* SnO [Pmn21, #31], 2D form, 3 layers: PBE+D3(BJ) cleaving energy 0.42 J/m^2